DFT results

1. Al8 Ni1 Sc2 in P4/mmm, neutral Ni-on-Al antisite (Ni_Al) (site 3 of 3), simulation box of 44 atoms: r2SCAN D(E) averaged from about 0.4 eV below to about 0.4 eV above EF 0.305 states/eV per atom